Computed values

With DFT-r2SCAN, we obtain for Sr4CaMn2O6S2 in P-4m2 a nearest neighbours (Mn–O) of 1.95 Å, a nearest neighbours (Sr–O) of 2.45 Å and a nearest neighbours (Ca–S) of 2.70 Å.
With DFT-r2SCAN, we obtain for NaTiF$_5$ in C2/c, No. 15 a nearest neighbours (Ti–F) of 1.83 Å and a nearest neighbours (Na–F) of 2.22 Å.
Calculations on Rb$_2$Ga$_2$O(BO$_3$)$_2$ in P2$_1$/c, No. 14 with DFT-r2SCAN yield a nearest neighbours (B–O) of 1.37 Å, a nearest neighbours (Ga–O) of 1.81 Å and a nearest neighbours (Rb–O) of 2.73 Å.
Calculations on CaZrIr in P4/nmm, No. 129 with DFT-r2SCAN yield a nearest neighbours (Zr–Ir) of 2.66 Å and a nearest neighbours (Ca–Ir) of 3.07 Å.
With DFT-r2SCAN, we obtain for CoPd2Se4 in C2/m a nearest neighbours (Co–Se) of 2.40 Å and a nearest neighbours (Pd–Se) of 2.52 Å.
With r2SCAN+rVV10, we obtain for SrUBr$_6$ in C2/c, No. 15 a nearest neighbours (U–Br) of 2.77 Å and a nearest neighbours (Sr–Br) of 3.02 Å.
Calculations on Hf$_4$C$_2$TeSe in P$\bar{6}$m2, No. 187 with DFT-r2SCAN yield a nearest neighbours (Hf–C) of 2.31 Å, a nearest neighbours (Hf–Se) of 2.78 Å and a nearest neighbours (Hf–Te) of 2.93 Å.
Calculations on Sc$_4$Ge$_2$N in I4/mmm, No. 139 with DFT-r2SCAN yield a nearest neighbours (Sc–N) of 2.12 Å and a nearest neighbours (Sc–Ge) of 2.78 Å.